| formula | space group | system | theory | remark | mean electron effective mass [electron masses] |
|---|---|---|---|---|---|
| BaHOI | P6_3mc | - | HSE06 | - | 0.35 |
| AgAlSTe | C2 | atomic ordering with C2 symmetry | mBJ | - | 0.26 |
| Li2BaSnO4 | I-42m | - | r2SCAN | - | 0.48 |
| AuAlSe2 | I-42d | - | LDA | doubtful: the gap is so narrow that the bands may be inverted | 0.05 |
| SrBi2O4 | C2/m | at 1 GPa | rev-vdW-DF2 | - | 0.45 |
| Sr3Bi2S6 | R-3m | - | TASK | - | 0.52 |
| Ag5Te2Cl | C2/m | - | mTASK | - | 0.47 |
| BeAs2 | C2/c | pressure: 8 GPa | revTPSS | doubtful | 0.36 |
| Pb3Sn2S2Te3 | R3m | - | r2SCAN | - | 0.16 |
| Ga2Te5 | I4/m | under +2.25% shear between [001] and [100] | PBEsol | doubtful | 0.15 |
| RbSbF4 | C2 | - | HSE06 | - | 1.33 |
| Li2SiWO6 | R-3 | R-3 configuration, 100% heteroatomic pairs | revTPSS | - | 1.18 |